crystal	symmetry	case	method	remark	electron affinity [eV]
CuSO4	-	N_O center (1-fold site) in a sheet, 1/16 substitution	DFT-HSE06	not the ground state; doubtful	7.63
RaF2	Fm-3m	(110) surface, 4.5 Å film	r²SCAN+D4+SOC	-	0.72
SrS3	P-421m	(100) surface plane, slab thickness = 16.6 Å	DFT-r2SCAN	-	3.83
LiMgBN2	I-4m2	(100) surface plane, slab thickness = 11.3 Å	DFT-PBEsol	-	2.32
ordered Sr0.8Ca0.2O	I4/m	(110) surface plane, slab thickness = 16.9 Å	DFT-PBEsol	-	1.04
Cs2MoOF5	-	(100) film, approximately 10 Å thick, {110} in cubic notation, with bromine replacing the outermost fluorine	vdW-DF-cx	-	4.36
RbAuSeS2	C2/c	(100) surface, 12.1 Å film	DFT-PBEsol	-	3.43
PbSn2S2Se	Cmc21	(001) surface, 8.8 Å film	DFT (LDA)	-	4.00
ordered Si0.5Ge0.25Sn0.25	Fmm2	(010) surface plane, 19.4 Å thick hydrogen-passivated film	DFT-HSE06	-	3.71
BaNiO3	P63mc	(11-20) surface plane, slab thickness = 11.2 Å	DFT-r2SCAN	-	3.92
Sr3AsBi	Pmmn	(100) surface plane, slab thickness = 9.6 Å	r²SCAN+SOC	-	3.35
Ga4BAs4Sb	R3m	(11-20) surface, 3.9 Å film	DFT-PBEsol	-	3.87
ZrTeS4	-	Zr_Te^0 center in a sheet, supercell of 36 atoms	DFT-HSE06	-	4.56
ordered Cd0.25Hg0.75S0.5Te0.5	R3m	(11-20) surface plane, slab thickness = 6.6 Å	DFT-PBEsol	-	4.37
Mn2NiO8	P-3	sheet, 3 layers	rVV10	-	7.37
Na3Sr2CaSb2Bi	Amm2	(010) surface, 13.9 Å film	vdW-DF2	-	2.88
Ca3STe2	P63/mmc	(10-10) surface plane, slab thickness = 3.7 Å	DFT-PBEsol	-	3.08
Cu2SnS3	Cmc21	(100) surface plane, slab thickness = 17.0 Å	AM05	-	4.63
ordered Mg0.2Cd0.8S0.6Te0.4	I-4m2	(100) surface plane, slab thickness = 4.3 Å	DFT-HSE06	-	3.52
Ag2MnCr2S6	C2/m	(010) surface plane, slab thickness = 10.2 Å	DFT-r2SCAN	-	4.88
BaFeO6I	P312	(11-20) surface, 7.9 Å film	HSE12s	not the ground state	5.91
Cs2HgSnTe4	I-42m	(100) surface plane, slab thickness = 13.5 Å	r²SCAN+D3(BJ)	-	3.98
MgC2	P42/mnm	(110) surface, 8.3 Å film	HISS	-	3.08
Bi2Sb4SeTe8	C2/m	sheet, 2-layer	r²SCAN+D3(BJ)	-	4.33